Calculated properties

Formula, Space group, Case, Functional, Remark, Result
free-standing (112) slab of tetragonal (P42/nmc) HfO2 with 8 cation layers, -, "Miller indices based on a 3.6 × 3.6 × 5.2 Å unit cell, replacement of 3 O with 2 N, 1 such per 36 Å² cell on each surface", r2SCAN+rVV10, "not checked against measurements; the film left that phase as it relaxed, and what it became depends on the search", "layer-averaged cation Bader charge (cation layer 7, numbered from the side with the higher vacuum level) 2.57 e; layer-averaged cation Bader charge (cation layer 8, numbered from the side with the higher vacuum level) 2.46 e"
reaction Ru(CF3C(O)CC(CF3)O)(hfac)(CO)2* → Ru(hfac)(CO)2* + CF3C(O)CC(CF3)O* on Ru(0001), -, hfac: hexafluoroacetylacetonate, r2SCAN+rVV10//rev-vdW-DF2, "the same calculation in rev-vdW-DF2 missed its lab check; close to its periodic image, so may depend on the cell's size", activation barrier relative to the adsorbed reactant 0.93 eV
wurtzite-structure Zn0.67Mg0.33O with 2.08% cation-site occupancy by zirconium and 2.08% charge-compensating metal-site vacancies, -, "zero stress, one Zn30Mg16ZrO48 special quasirandom structure (SQS)", HSE06 hybrid DFT, this method missed its lab check, calculated band gap (counting any defect levels) 3.04 eV
gas-phase dissociation CF3SH⁻ (in loosely held pieces) → CF3 + SH⁻, -, parent molecule: trifluoromethanethiol, ωB97M-V//ωB97X-D3(BJ), not checked against measurements, D(0 K) 1.84 eV
amorphous indium gallium oxide with an atomic In:Ga ratio of 2:1, -, "In atom (neighbours O at 2.04, 2.11, 2.16, 2.16 and 2.18 Å; nearest metal Ga at 3.09 Å; 2.27 Å from the defect) at an O vacancy (charge +1; the missing O was bonded to 2 In and 2 Ga; nearest metals In at 1.8 Å, Ga at 2.0 Å, In at 2.3 Å, Ga at 2.8 Å and Ga at 3.4 Å)", r2SCAN meta-GGA, not checked against measurements; a learned potential made the glass; it may ionize in a larger cell; this method's Ga and In couplings were 30 to 70% too small in two measured radicals; the isotropic part lacks core polarization; this form is never the stable one in HSE06, A_iso(¹¹⁵In) 381 MHz; smallest-magnitude eigenvalue of the In-115 hyperfine matrix 362 MHz; ¹¹⁵In HFCC (intermediate-magnitude principal component) 364 MHz; principal value of A(¹¹⁵In) with the largest magnitude 417 MHz
α-quartz germanium dioxide, "P3_121, trigonal", "H interstitial (H_i), charge 0, spin 1/2, about C1 symmetry, nucleus: Ge with 4 O at 1.73 to 1.75 Å, 3.21 Å from the atom with the most spin", PBEsol on HSE06 geometries, this charge is never the stable one, e²qQ/h of ⁷³Ge 11.2 MHz; atomic spin population (Voronoi partitioning) 0.019 electrons
outward diffusion of H at the Ru/Si-terminated CsCl-type RuSi(110) surface, -, "H_sub → H_ads without quantum tunneling, 1.4 atoms nm⁻², minimum-energy sites, subsurface site taken within the first 2.15 Å", r2SCAN+rVV10 + harmonic transition-state theory on rescaled rev-vdW-DF2 geometries and vibrations, not checked against measurements, log10 of the rate coefficient in 1/s at 200 °C 13.0; log10 of the rate coefficient in 1/s at 300 °C 13.1; log10 of the rate coefficient in 1/s at 400 °C 13.1
aqueous oxidation of the Si-Si bond of SiH3-SiH3 (a cluster model of silicon) by H2O2 with HCl, -, "3 additional explicit water molecules, 1 M preassociated etchant, single-step oxidation", ωB97M-V/SMD//B3LYP-D4, this method missed its lab check; the change with temperature is unreliable, maximum Gibbs energy rise from the reactants or any minimum to a later transition state at 80 °C 150.3 kJ/mol; log10 of the per-bond transition state theory rate in s⁻¹ at 80 °C with 1 M preformed etchant complex -9.4
silicon-I, -, "Ta at a substitutional site (Ta_Si), charge 0, spin 1/2, about D2d symmetry, nucleus: Si with 4 Si at 2.36 Å, 8.04 Å from the atom with the most spin, mean of 8 alike", PBEsol on HSE06 geometries, the isotropic part lacks core polarization, ²⁹Si isotropic hyperfine coupling constant -2.20 MHz; axial spin-dipolar term b of the ²⁹Si A-tensor (A∥ = a_iso + 2b) -0.11 MHz
amorphous SiO2 with 4.1 OH per nm², -, "tricarbonyl(trimethylenemethane)ruthenium adsorbed on a full inhibitor layer of CF3COOH (bound by CF3COOH + OH* → C2O2F3* + H2O; 3.4 per nm²), 1.45 nm² cell", transition-state theory on HSE06-D3(BJ)//r2SCAN+rVV10, not checked against measurements; one patch of a glass that a learned potential made; the slab has a lower form; with estimated vibrations, decadic logarithm of the molecular desorption rate constant in s⁻¹ at 150 °C 12.7
formation of the ZrFCl⁺/Cl⁻ ion pair in electron collisions with free ZrFCl2 molecules, -, -, CCSD(T)//ωB97X-D3(BJ), not checked against measurements, reaction threshold energy from thermochemistry at 0 K 9.07 eV
amorphous indium gallium oxide with an atomic In:Ga ratio of 1:1, -, "In atom (bonded to 5 O at 2.08 to 2.17 Å), quenched structure 4, no defects", LAK on r2SCAN geometries, "such values missed their lab check, which had only other elements; a learned potential made the glass", ¹¹⁵In C_Q 234 MHz
monoclinic ZrO2, P21/c, "F on O's site next to N on O's site, charge 0, on the O site with 3 Zr at 2.05 to 2.16 Å and the O site with 4 Zr at 2.15 to 2.27 Å, atom: F with 3 Zr at 2.13 to 2.32 Å, 1 N at 2.55 Å and 3 O at 2.55 to 2.74 Å, part of the defect", PBEsol ΔSCF on r2SCAN geometries, "such values missed their lab check, which had only other elements", F 1s XPS chemical shift vs. F on the O site (q = +1) -0.36 eV
single aluminum atom adsorbed on the La-terminated (100) facet of Al2La in the C15 phase, -, "ideal bulk truncation, energetically most favorable termination", DFT (PBEsol), not checked against measurements; this ideal face wouldn't be stable in equilibrium, E_f^eff at 300 °C (relative to stoichiometric bulk) 0.07 eV
the reaction CH2OH* → CHOH* + H* on Al-terminated θ-CuAl2(001), -, -, optB88-vdW//rev-vdW-DF2, not checked against measurements, "surface reaction energy ΔE, each adsorbate in its own cell -0.02 eV"
ScF3(100) at its fivefold site, -, "reaction ScI* + 2 F* → Sc vacancy + ScF2I(g) at a top Sc atom (originally bonded to 5 F), 1.62 nm^2 surface supercell", ωB97M-V//r2SCAN+rVV10, not checked against measurements; the vacancy's form may be peculiar to r2SCAN+rVV10, desorption energy (E_des) of the etch product 5.68 eV